Calculated properties

Compound  System  Method  Remark  Result
reaction Ti(CH3CH(CH3)O)4* → Ti(CH3CH(CH3)O)3* + CH3CH(CH3)O* on Si-terminated C54-TiSi2(111) precovered with 17.6 Ti per nm²  simulation cell of 1.82 nm² in the surface plane  harmonic transition-state theory on r2SCAN+rVV10//rev-vdW-DF2  the same calculation in rev-vdW-DF2 missed its lab check on clean surfaces' barriers; may include the slab's own magnetism; only an estimate, as no saddle converged; may be too fast, as any rise to the separated fragments isn't counted  log10 of the reaction probability per collision from the gas (300 °C) 0.0
CH3CH2I* dissociation to CH2CH2I* + H* on CH3/Ru(0001) with 5.9 CH3 species/nm²  simulation cell of 1.02 nm² in the surface plane  harmonic transition-state theory on optB88-vdW//rev-vdW-DF2  the same calculation in rev-vdW-DF2 missed its lab check on clean surfaces' barriers; any barrier to entering the layer is left out; the saddle is mainly another motion than the bond's breaking; further bonds break past the saddle  log10 of the reaction probability per collision from the gas (300 °C, if the layer doesn't block it) 0.0
SiH4(a) → SiH3(a) + H(a) on the Mo(110) surface with a preadsorbed fluorine density of 10.7 atoms/nm²  simulation cell of 1.12 nm² in the surface plane  harmonic transition-state theory on optB88-vdW//rev-vdW-DF2  the same calculation in rev-vdW-DF2 missed its lab check on clean surfaces' barriers; the layer has a lower arrangement that the search missed; the layer rearranges into a higher form than its reference, and a lower one may exist  log10 of the reaction probability per collision from the gas (300 °C, if the layer doesn't block it) 0.0
N2H4* → 2 NH2* on acac-precovered Rh(111) (1.3 acac/nm²)  1.57 nm² cell, acac: acetylacetonate  harmonic transition-state theory on optB88-vdW//rev-vdW-DF2  the same calculation in rev-vdW-DF2 missed its lab check on clean surfaces' barriers; any barrier to entering the layer is left out  log10 of the reaction probability per collision from the gas (300 °C, if the layer doesn't block it) 0.0
AlH2(Me-amd)* decomposition to AlH2* and Me-amd* on Ir(111)  Me-amd: N,N'-dimethylacetamidinate  harmonic transition-state theory on optB88-vdW//rev-vdW-DF2  the same calculation in rev-vdW-DF2 missed its lab check on barriers  log10 of the reaction probability per collision from the gas (300 °C) 0.0
Al(CH3)3* dissociation to Al(CH3)2* + CH3* on the Al termination of θ-CuAl2(001) at a precoverage of 21.9 Cu atoms nm⁻²  simulation cell of 1.46 nm² in the surface plane  harmonic transition-state theory on rev-vdW-DF2  this method missed its lab check on clean surfaces' barriers; the layer has a lower arrangement that the search missed; the barrier may be too high, as the path starts above the reactants' lowest state; the surface itself rearranges; counts from the reactant's rearranged layer; the top may be too high, as its layer is in a higher form than the reactant's; the layer is metastable  log10 of the reaction probability per collision from the gas (300 °C) 0.0